the gas-phase dissociative ionization e⁻ + NbCl5(py) → NbCl4(py)⁺ + Cl + 2 e⁻, py: pyridine by r2SCAN-D4//ωB97X-D3(BJ) (remark: not checked against measurements) → thermochemical threshold energy at 0 K 10.04 eV
the gas-phase dissociative ionization e⁻ + TeH(NMe2) → TeH + NMe2⁺ (rearranged) + 2 e⁻ by B2GP-PLYP-D3(BJ)//ωB97X-D3(BJ) (remark: not checked against measurements) → thermochemical threshold energy at 0 K 7.40 eV
the gas-phase ion-pair formation e⁻ + Cu(NMe2) → Cu⁻ + NMe2⁺ (rearranged) + e⁻ by B2GP-PLYP-D3(BJ)//ωB97X-D3(BJ) (remark: not checked against measurements) → thermochemical threshold energy at 0 K 6.59 eV
gas-phase electron-impact dissociative ionization e + MoO$_{2}$Cl$_{2}$(AsH$_{3}$) → MoO$_{2}$Cl(AsH$_{3}$)⁺ + Cl + 2e by CCSD(T)//ωB97X-D3(BJ) (remark: not checked against measurements; some of this molecule's thresholds have a large triples correction) → thermochemical threshold energy at 0 K 10.89 eV
gas-phase ion-pair formation e⁻ + NbF5(PMe3) → NbF4(PMe3)⁺ + F⁻ + e⁻ by PBE0-D3(BJ)//ωB97X-D3(BJ) (remark: not checked against measurements) → thermochemical threshold energy at 0 K 8.57 eV
the gas-phase dissociative electron attachment e⁻ + MnCp(CO)2(NH3) → MnCp(CO)(NH3)⁻ (as loosely held pieces) + CO by B2GP-PLYP-D3(BJ)//ωB97X-D3(BJ) (remark: not checked against measurements; the double hybrid and the other functionals disagree) → thermochemical threshold energy at 0 K 2.72 eV
gas-phase dissociative ionization e⁻ + Zr(SiMe3)(OMe)3 → Zr(SiMe3)(OMe)2 + OCH3⁺ (rearranged) + 2 e⁻ by r2SCAN-D4//ωB97X-D3(BJ) (remark: not checked against measurements) → thermochemical threshold energy at 0 K 12.43 eV
gas-phase dissociative ionization e⁻ + Co(CO)(NO)(PMe3) → Co(CO)(PMe3) + NO⁺ + 2 e⁻ by B2GP-PLYP-D3(BJ)//ωB97X-D3(BJ) (remark: not checked against measurements; spin-contaminated; an electronic state is unsure) → thermochemical threshold energy at 0 K 11.73 eV
gas-phase dissociative ionization e⁻ + SbCl3(SMe2) → SbCl2(SMe2) + Cl⁺ + 2 e⁻ by ωB97M-V//ωB97X-D3(BJ) (remark: not checked against measurements) → thermochemical threshold energy at 0 K 16.39 eV
the gas-phase dissociative ionization e⁻ + CoFCl(tmeda) → CoF(tmeda) + Cl⁺ + 2 e⁻, tmeda: tetramethylethylenediamine by ωB97M-V//ωB97X-D3(BJ) (remark: not checked against measurements) → thermochemical threshold energy at 0 K 17.54 eV
gas-phase ion-pair formation e⁻ + SnH3(OSiMe3) → SnH3⁻ + OSiMe3⁺ (rearranged) + e⁻ by CCSD(T)//ωB97X-D3(BJ) (remark: not checked against measurements) → thermochemical threshold energy at 0 K 8.30 eV
gas-phase dissociative ionization e⁻ + BMe3(PMe3) → BMe3 + PMe3⁺ + 2 e⁻ by ωB97M-V//ωB97X-D3(BJ) (remark: not checked against measurements) → thermochemical threshold energy at 0 K 8.46 eV
the gas-phase dissociative ionization e⁻ + NiCl2(NCMe) → NiCl(NCMe) + Cl⁺ + 2 e⁻, NCMe: acetonitrile by CCSD(T)//ωB97X-D3(BJ) (remark: not checked against measurements) → thermochemical threshold energy at 0 K 15.78 eV
the gas-phase dissociative electron attachment e⁻ + GaMe2(hmds) → GaMe2 + hmds⁻, hmds: bis(trimethylsilyl)amido by PBE0-D3(BJ)//ωB97X-D3(BJ) (remark: not checked against measurements) → thermochemical threshold energy at 0 K 1.57 eV
the gas-phase dissociative electron attachment e⁻ + Cu(thd)2 → Cu(thd)⁻ + thd, thd: 2,2,6,6-tetramethyl-3,5-heptanedionato by r2SCAN-D4//ωB97X-D3(BJ) (remark: not checked against measurements) → thermochemical threshold energy at 0 K 3.01 eV
gas-phase dissociative ionization e⁻ + NiCl2(OMe2) → NiCl2⁺ + Me2O + 2 e⁻ by CCSD(T)//ωB97X-D3(BJ) (remark: not checked against measurements; a ground state's spin is unsure) → thermochemical threshold energy at 0 K 12.57 eV
gas-phase dissociative ionization e⁻ + Te(OH)(OtBu) → Te(OH)⁺ + OtBu + 2 e⁻ by PBE0-D3(BJ)//ωB97X-D3(BJ) (remark: not checked against measurements) → thermochemical threshold energy at 0 K 10.92 eV
gas-phase ion-pair formation e⁻ + Ti(SiMe3)(OMe)3 → Ti(OMe)3⁺ + SiMe3⁻ + e⁻ by PBE0-D3(BJ)//ωB97X-D3(BJ) (remark: not checked against measurements) → thermochemical threshold energy at 0 K 7.87 eV
gas-phase dissociative electron attachment e⁻ + MoCl4(thf)2 → MoCl3(thf)2 + Cl⁻, thf: tetrahydrofuran by PBE0-D3(BJ)//ωB97X-D3(BJ) (remark: not checked against measurements) → thermochemical threshold energy at 0 K -0.54 eV
gas-phase dissociative electron attachment e⁻ + ScH(tBu)2 → Sc(tBu)2⁻ + H by ωB97M-V//ωB97X-D3(BJ) (remark: not checked against measurements) → thermochemical threshold energy at 0 K 2.55 eV
the gas-phase dissociative electron attachment e⁻ + Si(OMe)3(dmp) → Si(OMe)2(dmp) + OCH3⁻, dmp: 3-dimethylaminopropyl by ωB97M-V//ωB97X-D3(BJ) (remark: not checked against measurements) → thermochemical threshold energy at 0 K 3.69 eV
gas-phase ion-pair formation e⁻ + MnCp(CO)(PH3) → MnCp(CO)⁻ + PH3⁺ + e⁻ by PBE0-D3(BJ)//ωB97X-D3(BJ) (remark: not checked against measurements; a ground state's spin is unsure) → thermochemical threshold energy at 0 K 9.72 eV
gas-phase dissociative ionization e⁻ + SbH(iPr)2 → SbH(iPr)⁺ (rearranged) + iPr + 2 e⁻ by r2SCAN-D4//ωB97X-D3(BJ) (remark: not checked against measurements) → thermochemical threshold energy at 0 K 9.56 eV
the gas-phase ion-pair formation e⁻ + CrO2Et2 → CrO2Et⁻ (rearranged) + C2H5⁺ + e⁻ by CCSD(T)//ωB97X-D3(BJ) (remark: not checked against measurements; some of this molecule's thresholds have a large triples correction) → thermochemical threshold energy at 0 K 8.09 eV